DFT results

| compound | symmetry | case | functional | remark | result | experiment |
|---|---|---|---|---|---|---|
| Cd₂Hg₂STe₃ | Pmm2, no. 25 | neutral vacancy on the Cd sublattice (V_Cd) (next to 2 S and 2 Te), 32-atom cell | r²SCAN | - | calculated widest gap near the Fermi level 0.398 eV; calculated gap between filled and empty levels 0.000 eV | - |
| YGa₂AlN₄ | Pmm2, no. 25 | S-on-N substitution (S_N) (next to 2 Al and 2 Ga), 25% S | HSE06 | - | calculated widest gap near the Fermi level 1.652 eV; calculated gap between filled and empty levels 0.000 eV | - |
| Ba₂SrUO₆ | R3̄, no. 148 | - | HSE06 | - | calculated widest gap near the Fermi level 4.233 eV; calculated gap between filled and empty levels 4.233 eV | - |
| Sc₂InAlN₄ | P4mm, no. 99 | Pb-on-Sc substitution (Pb_Sc) (site 2 of 2), 1 in 8 | HSE06 | doubtful: a missing or small moment may come from starting with too little spin, or none | calculated widest gap near the Fermi level 0.617 eV; calculated gap between filled and empty levels 0.000 eV; net spin moment of the cell 0.000 μB; largest spin moment on one atom 0.000 μB | - |
| GeS₂ (germanium disulfide) | I4̄2d, no. 122 | Zn-on-Ge substitution (Zn_Ge), 1 in 10 | LDA | - | calculated widest gap near the Fermi level 2.157 eV; calculated gap between filled and empty levels 0.000 eV | undoped GeS2 (phase not stated): band gap 3.4 eV |
| SrSnGeO₅ | C2/c, no. 15 | - | sX-LDA | - | calculated widest gap near the Fermi level 4.150 eV; calculated gap between filled and empty levels 4.150 eV | - |
| ordered Ta₁.₅Nb₀.₅O₅ | Cm, no. 8 | N-on-O substitution (N_O) (site 8 of 8), 10% N | PBE0 | - | calculated widest gap near the Fermi level 3.385 eV; calculated gap between filled and empty levels 3.385 eV; net spin moment of the cell 1 μB; largest spin moment on one atom 0.607 μB | - |
| SrSi2-type barium disilicide | - | neutral Si self-interstitial (Siᵢ), 24-atom cell | revPBE0 | - | calculated widest gap near the Fermi level 0.816 eV; calculated gap between filled and empty levels 0.816 eV | undoped BaSi2 (orthorhombic, BaSi2 type, Pnma): band gap 1.3 eV (300 K, indirect; one of two listed values) |